First-principles data

Compound  System  Method  Mean length of the Be atom's bonds to the host (as an adatom) [Å]  Mean length of the Be atom's bonds to the host (in the top layer) [Å]
bare GaAs(110) surface  reaction Be (adatom) + Ga (top layer) → Be (top layer) + Ga (adatom) (incorporation of an adatom), surface cell area 1.35 nm²  r²SCAN+rVV10  2.24  2.19